DFT results

orthorhombic MnNi4Pt (Cmmm) / DFT-r2SCAN / nearest neighbours (Ni–Ni): 2.44 Å / nearest neighbours (Mn–Pt): 2.58 Å
tetragonal YScAl2 (P4/mmm) / DFT-r2SCAN / nearest neighbours (Sc–Al): 3.03 Å / nearest neighbours (Y–Al): 3.03 Å
orthorhombic Zr2As2SeS (Imm2) / DFT-r2SCAN / nearest neighbours (As–As): 2.46 Å / nearest neighbours (Zr–S): 2.64 Å / nearest neighbours (Zr–Se): 2.70 Å
monoclinic CaFeF5 (C2/c) / r2SCAN+U / nearest neighbours (Fe–F): 1.89 Å / nearest neighbours (Ca–F): 2.21 Å
tetragonal TiMoGa6 (P4/mmm) / DFT-r2SCAN / nearest neighbours (Ga–Ga): 2.65 Å / nearest neighbours (Mo–Ga): 2.65 Å / nearest neighbours (Ti–Ga): 2.65 Å
tetragonal TbMn2Si2 (I4/mmm) / DFT-r2SCAN / nearest neighbours (Si–Si): 2.40 Å / nearest neighbours (Mn–Si): 2.45 Å / nearest neighbours (Tb–Si): 3.05 Å
Mo3Cr5 (Cmmm) / DFT-r2SCAN / nearest neighbours (Cr–Cr): 2.58 Å / nearest neighbours (Mo–Mo): 2.65 Å
hexagonal Y2Ni6Ge3 (P-62m) / DFT-r2SCAN / nearest neighbours (Ni–Ge): 2.34 Å / nearest neighbours (Ni–Ni): 2.36 Å / nearest neighbours (Y–Ni): 2.90 Å